Compound; Space group; Case; Method; Remark; Result
TiC; No. 225; phosphorus trapped by the carbon vacancy, P coordinated by 6 Ti; r²SCAN+rVV10 on rescaled r²SCAN geometries; "not checked against measurements; the lowest interstitial has a host atom off its site, which may take a high barrier to reach; in the undisturbed crystal it would dissolve less, bind to vacancies more strongly and perhaps move faster"; "interstitial P–vacancy binding energy without zero-point correction (positive = attractive) 4.10 eV; trapping energy of interstitial phosphorus at the vacancy (positive if trapping is favourable, including r2SCAN zero-point energy) 4.10 eV"
gaseous HfF4(SMe2); -; name: (dimethyl sulfide)tetrafluorohafnium; G0W0@ωB97X-D3(BJ)//ωB97X-D3(BJ); not checked against measurements; "electron binding energy of occupied level 1, numbered downward from the highest with degenerate levels taken together 10.6 eV; electron binding energy of occupied level 2, numbered downward from the highest with degenerate levels taken together 12.6 eV; electron binding energy of occupied level 3, numbered downward from the highest with degenerate levels taken together 14.0 eV; electron binding energy of occupied level 4, numbered downward from the highest with degenerate levels taken together 14.1 eV; electron binding energy of occupied level 5, numbered downward from the highest with degenerate levels taken together 14.5 eV; electron binding energy of occupied level 6, numbered downward from the highest with degenerate levels taken together 15.1 eV"
amorphous InZnO_x (In/Zn = 1/2); -; "O atom (bonded to 1 In and 3 Zn; 3.69 Å from the defect) at an O vacancy (charge 0; the missing O was bonded to 2 In and 2 Zn; nearest metals In at 1.8 Å, Zn at 1.8 Å, Zn at 2.5 Å, In at 2.7 Å and Zn at 3.1 Å)"; DFT-r2SCAN; "such values missed their lab check; a learned potential made the glass"; "¹⁷O NMR quadrupolar coupling parameter C_Q -2.32 MHz; ηQ 0.59"
amorphous In-Ga-Zn oxide (In:Ga:Zn = 1:2:1); -; "O atom (bonded to 2 In and 1 Ga; 2.50 Å from the defect) at interstitial H (charge +1; as a hydroxyl; nearest metals Zn at 2.3 Å, In at 2.4 Å, Ga at 2.6 Å, In at 2.6 Å and Ga at 2.8 Å)"; DFT-r2SCAN; "such values missed their lab check; a learned potential made the glass"; "¹⁷O NMR quadrupolar coupling parameter C_Q 5.71 MHz; ηQ 0.29"